DFT results

When a C atom (bonded to 3 H and N; one of 8 alike) of intact adsorbed Sn(NMe2)4 on amorphous InGaZnO4 bearing 6.9 OH groups per square nanometer (coverage 0.86 per nm²) is calculated with PBEsol ΔSCF on r2SCAN+rVV10 geometries (remark: its lab check passed, but had no case like this; one small patch, and a learned potential made the glass; the surface is metastable, as it has a lower form; at best metastable, as a reacted form is lower), the C 1s XPS binding energy referred to the vacuum level of the surface before adsorption and calibrated to a single measured peak is 290.43 eV.
We ran HSE06+D3(BJ)//r2SCAN+rVV10 on an individual germanium atom adsorbed on Si(111) whose outermost atoms are each terminated by one hydrogen atom (remark: not checked against measurements; it has partly or wholly broken a bond of the surface) and found that its adatom adsorption energy, E_ads = E(slab+atom) − E(slab) − E(atom) is -2.101 eV.
We ran ωB97M-V/C-PCM//B3LYP-D4 on the aqueous cleavage of the Si-O bond of Si(CH2NH2)(OH)2-OSiH3 (a cluster model of a low-k film or a silane's monolayer) by acid hydrolysis with H3O⁺ (3 further explicit waters, etchant at 1 mol/L, associative path) (remark: this method missed its lab check; the change with temperature is unreliable) and found that its log10(k_Eyring/s⁻¹) per bond at 80 °C with 1 mol/L etchant is 1.1 and its log10(k_Eyring/s⁻¹) per bond at 160 °C with 1 mol/L etchant is 3.0.
We ran HSE06 on r2SCAN+rVV10 geometries on a superlattice built from repeated rutile TiO2/GeO2 (001) bilayers (3 and 1 cation planes in turn, stress-free) (remark: not checked against measurements) and found that its total energy referenced to 0.75 rutile-phase TiO2 plus 0.25 rutile-phase GeO2 is 64.1 meV per formula unit.
We ran r²SCAN on S on O's site in α-quartz SiO2 in P3221 (net spin 0 μB at charge +2 and 1 μB at charge +1) (remark: it has rearranged away from the named sites; the same atoms are lower as another defect; one charge would lose its carrier to a band; this method missed its lab check) and found that its (2+/+) thermodynamic transition level above the valence band edge is -0.92 eV and its (2+/+) thermodynamic transition level below the conduction band edge is 7.53 eV.
When a substrate-free layer, 3.04 nm thick, parallel to the (110) plane of NiAl in Pm-3m, no. 221 (15 atomic layers, with 8.6 F atoms/nm² adsorbed in an ordered layer on the top face, 300 K, current along [001]) is calculated with PBEsol on rescaled r2SCAN geometries (remark: not checked against measurements), the Sharvin conductance per unit width with E_F shifted by -0.2 eV is 32.4 G₀/nm, the Sharvin conductance per unit width with E_F shifted by -0.1 eV is 33.8 G₀/nm, the Sharvin conductance per unit width with E_F shifted by +0.1 eV is 33.8 G₀/nm and the Sharvin conductance per unit width with E_F shifted by +0.2 eV is 33.4 G₀/nm.
When the reaction Hf(NH2)* + 3 F* → Hf vacancy + HfF3(NH2)(g) at a top Hf atom (originally bonded to already come out onto the surface, 6.3 Å from its site, and has 6 F) on HfO2(-111) (monoclinic, fluorinated surface, 18.3 F/nm²) (in a rebuilt form of the surface, 1.31 nm² cell) is calculated with HSE06-D3(BJ)//r2SCAN+rVV10 (remark: not checked against measurements; the surface has many rebuilt forms, and lower ones may exist; the surface is metastable, as it has a lower form), the desorption energy of the volatile etch product is 2.98 eV.
We ran r2SCAN+rVV10 on iPrOH adsorbed on Ru(0001), with a quarter layer of O in hcp hollows (2×2) (coverage 0.99 per nm², intact) and found that its adsorbate net charge from Bader analysis is 0.08 e and its adsorbate-induced work function change is -1.02 eV.
We ran ωB97M-V//ωB97X-D3(BJ) on the gas-phase dissociation WO2(OiPr)2 → WO(OiPr)2 + O (remark: not checked against measurements) and found that its BDE at 0 K is 6.79 eV.
When Co(CH2CHCH)(CO)3 adsorbed on Co/Si-terminated CoSi(100) is calculated with rev-vdW-DF2 (remark: this method missed its lab check), the ΔE_f [Co(s), CH4(g), H2O(g), H2(g) reference] is 6.97 eV.
We ran DD-r2SCAN on substitutional Sb on the Al site (SbAl) in corundum (Al2O3) (net spin 1 μB at charge -3 and 0 μB at charge -4, in a metastable form at charge -3) (remark: one charge is never the lowest (negative U); an unsure charge correction) and found that its ΔQ in the one-dimensional configuration coordinate diagram (-3/-4) is 3.45 amu^½ Å and its maximum ionic displacement between the -3 and -4 charge states is 0.28 angstrom.
When Dy-doped polar orthorhombic Hf0.5Zr0.5O2 (Pca2₁) with Dy on 12.5% of cation sites and charge-compensating vacancies on 3.12% of O sites (stress-free, one quasi-random Hf14Zr14Dy4O62 cell) is calculated with GGA-PBEsol (remark: not checked against measurements), the B_H is 202 GPa and the shear modulus (Voigt–Reuss–Hill average) is 85 GPa.
When the gas-phase dissociation Mg(OH)(OtBu)⁺ → Mg(OH) + OtBu⁺ (rearranged) is calculated with ωB97M-V//ωB97X-D3(BJ) (remark: not checked against measurements), the dissociation energy at 0 K is 1.21 eV.
When (Mg, Ta)-codoped w-AlN with Mg on 25% and Ta on 12.5% of cation sites ((0001) film at +3% biaxial strain, one quasi-random Al30Mg12Ta6N48 cell) is calculated with HSE06 on r2SCAN+rVV10 geometries (remark: this method missed its lab check), the calculated band gap (counting any defect levels) is 2.87 eV.
We ran harmonic transition-state theory on RPBE//rev-vdW-DF2 on the reaction Si(CH3)3(N(C(CH3)(NCH(CH3)2))(CH(CH3)2))* → iPr-amd* + Si(CH3)3* on Co(0001) (iPr-amd: N,N'-diisopropylacetamidinate) and found that its common logarithm of the rate constant of the back reaction in s⁻¹ per site, at 300 °C and unit coverages is -17.2 and its log10 of the reactive sticking probability at 300 °C is -40.7.
We ran harmonic transition-state theory on optB88-vdW//rev-vdW-DF2 on the bond scission of adsorbed CH3N that gives CH3* and N* on molybdenum (111) (remark: the same calculation in rev-vdW-DF2 missed its lab check on barriers) and found that its lg(k_fwd/s⁻¹) at 200 °C is 2.5, its lg(k_fwd/s⁻¹) at 300 °C is 4.3, its lg(k_fwd/s⁻¹) at 400 °C is 5.6 and its common logarithm of the rate constant of the back reaction in s⁻¹ per site, at 300 °C and unit coverages is -1.9.
When the etch step (*N)2(*NH)GeF + HCl(g) → (*N)2GeClF···*NH2 (HCl adding across the Ge-N back bond (to *NH); Ge in place of the reacting Si atom) on β-Si3N4(0001) with surface group densities of 6.0 nm⁻² for NH2 and 6.0 nm⁻² for NH (1.50 nm² cell) is calculated with HSE06-D3(BJ)//r2SCAN+rVV10 (remark: not checked against measurements; a proton is already shared or passed in the adsorbed state), the energy change on adsorption of the intact reactant (negative if bound) is -1.06 eV.
When the coincidence interface of Ru(0001) with N-terminated WC-type TaN(0001) (matched at 16:13 surface cells, rotated by 13.9°, TaN strained by 2.2% and 2.2%) is calculated with r²SCAN (remark: not checked against measurements; an idealized interface; its electronic or magnetic state is unsure), the work of separation for cleavage within the Ru, with its interfacial layer left attached is 5.81 J/m2.
When the reaction AlF* + H* → Al* + HF* on Al-terminated RuAl(100) is calculated with harmonic transition-state theory on RPBE//rev-vdW-DF2 (remark: a lower path, on which other bonds change too, may exist), the common logarithm of the rate constant of the back reaction in s⁻¹ per site, at 300 °C and unit coverages is 9.2.
We ran ωB97X-D3(BJ) on an intermediate of the gas-phase ligand exchange Ir(MeCp)(chd) + AlH3 → IrH(chd) + AlH2(MeCp) (singlet, with both the old and the new bonds; chd: 1,3-cyclohexadiene) and found that its relative entropy at 298 K and 1 bar (vs. separated reactants) is -166.8 J/(mol K), its Ir–Al bond length (additional bond between the reactants) is 2.40 angstrom, its Mayer bond order of the additional Ir–Al bond between the two reactants is 0.61, its Ir–H bond length (additional bond between the reactants) is 1.72 angstrom, its Mayer bond order of the additional Ir–H bond between the two reactants is 0.49 and its Hirshfeld charge of the first reactant fragment is -0.09 e.
When interstitial N (N_{i}) diffusion in Ni (path: the lowest for long-range travel) is calculated with RPBE (remark: this method missed its lab check), the lowest principal component of the activation elastic dipole tensor, transition state minus the orientation average of the ground state (positive if the crystal expands) is -5.0 eV, the intermediate principal value of the saddle-point elastic dipole tensor relative to the orientation-averaged ground state (positive = expansive) is 6.1 eV and the largest principal value of the saddle-point elastic dipole tensor relative to the orientationally averaged ground-state dipole tensor (positive for lattice expansion) is 6.1 eV.
When a surface W atom (bonded to H and 10 W, and to C of the adsorbate; level with the adsorbate-free surface's top heavy atom; one of 3 alike) beside intact adsorbed (2,4-dimethylpentadienyl)(ethylcyclopentadienyl)ruthenium on pristine tungsten (110) substrate (coverage 0.88 per nm²) is calculated with RPBE ΔSCF on r2SCAN+rVV10 geometries (remark: its lab check passed, but had no case like this; partly dissociated, with a bond stretched by over 18%), the W 4f7/2 binding energy (referenced to the Fermi level, calibrated to one measured line) is 31.23 eV and the W 4f7/2 binding energy shift relative to the substrate peak is -0.16 eV.
When the F-loss channel forming SF4⁻ in DEA to gaseous SF5 is calculated with ωB97M-V//ωB97X-D3(BJ) (remark: not checked against measurements), the thermodynamic threshold (T = 0 K) is 0.10 eV.
When Tm-doped polar orthorhombic HfO2 (Pca2₁) with Tm on 12.5% of cation sites and charge-compensating vacancies on 3.12% of O sites (stress-free, one quasi-random Hf28Tm4O62 cell, single domain, axis 1 the long one and 3 along the polarization as counted from fluorite) is calculated with r2SCAN+rVV10 (remark: not checked against measurements), the elastic constant C44 is 80 GPa, the elastic constant C55 is 62 GPa and the elastic constant C66 is 107 GPa.
When the reaction ZnCl2(py)* + 2 H* (on O) → Zn vacancy holding 2 H + ZnCl2(py)(g) (py = pyridine) at a top Zn atom (originally bonded to 3 O) on bare wurtzite ZnO(10-10) (1.34 nm² cell) is calculated with RPBE//r2SCAN+rVV10 (remark: not checked against measurements; a state may be metastable), the desorption energy of the volatile etch product is 1.03 eV.
We ran GGA-PBEsol on N at the asymmetric 82° grain boundary (-1 3 -2)/(-1 0 1) in C54 TiSi2 (lowest arrangement found, 4.97 solute atoms per nm², with a the shortest axis and c the longest) (remark: not checked against measurements; the solute changed the boundary's structure; a lower structure may exist) and found that its average segregation energy per impurity atom with respect to its preferred site in bulk TiSi2 (negative = favourable) is -1.33 eV.
We ran r2SCAN + Boltzmann transport with a constant mean free path on CaPd2As2 in I4/mmm, no. 139 (r2SCAN structure) (remark: this method missed its lab check; the bands' parts of the mean Hall coefficient nearly cancel, so unequal scattering could change even its sign) and found that its low-field Hall coefficient R_0 for H ∥ a at T = 295 K is -0.423 ×10⁻¹⁰ m³/C, its low-field ordinary Hall coefficient R_H at 295 K for B ∥ c is -0.395 ×10⁻¹⁰ m³/C and its directional mean of the ordinary Hall coefficient for ω_cτ ≪ 1 at 295 K (R_H < 0 for electrons) is -0.414 ×10⁻¹⁰ m³/C.
We ran transition-state theory on r2SCAN+rVV10 on the reaction [C4H9S]* + HfCp(NMe2)3 → NMe2* + [C4H9S]Hf(C5H5)(NMe2)2* (HfCp(NMe2)3 = (cyclopentadienyl)tris(dimethylamido)hafnium) at a full inhibitor layer of diethyl sulfide (bound by Et2S → C4H9S* + ½ H2; 2.7 per nm²), less one molecule per cell, on clean (111) surface of copper (1.48 nm² cell, gas at 10 Pa) (remark: not checked against measurements; an unconfirmed saddle; with estimated vibrations) and found that its log10 of the pre-exponential factor for the reaction from the adsorbed state in s⁻¹ at 250 °C is 12.7 and its log k (base 10, k in s⁻¹) for the surface reaction from the adsorbed state at 250 °C is -5.4.
When a Hf atom (in Cl3Hf; bonded to 3 Cl, and to 3 O of the surface) of the adsorbed product of the step O-H* + HfCl4 → O-HfCl3* + HCl on hydroxylated (001) face of monoclinic-phase ZrO2 bearing 7.5 bridging OH groups per square nanometer (coverage 0.93 per nm²) is calculated with PBEsol ΔSCF on r2SCAN+rVV10 geometries (remark: its lab check passed, but had no case like this; its calibration, in a metal, may not carry over; the product may have lower forms; less sure for a transition metal in a compound), the Hf 4f7/2 XPS binding energy referred to the vacuum level of the surface before adsorption and calibrated to a single measured peak is 21.37 eV.
We ran PBE0-D3(BJ)//ωB97X-D3(BJ) on the gas-phase ion-pair formation e⁻ + ZnEtPh → ZnPh⁻ + C2H5⁺ + e⁻ (remark: not checked against measurements) and found that its thermodynamic threshold (T = 0 K) is 9.81 eV.
We ran r2SCAN+rVV10 on a B atom (in B2H5; bonded to 4 H and B) of reacted B2H6 (split into B2H5 (on Co and Si) and H (on Co)) on (111)-oriented CoSi2 with a bare surface ending in the atomic planes Si, Co, Si (coverage 0.91 per nm²) (remark: other products may be lower) and found that its B-H bond length (min) is 1.19 angstrom, its length of the longest boron–hydrogen bond is 1.33 angstrom, its length of the B–B bond is 1.74 angstrom and its Δz above the uppermost heavy atom of the adsorbate-free surface is 3.2 angstrom.
When the gas-phase ligand exchange Al(CH3)2Cl + Al(C2H5)3 → Al(C2H5)(CH3)Cl + Al(C2H5)2(CH3) is calculated with PBE0-D3(BJ)//ωB97X-D3(BJ) (remark: not checked against measurements), the molar reaction enthalpy Δ_rH at T = 298 K is -0.9 kJ/mol.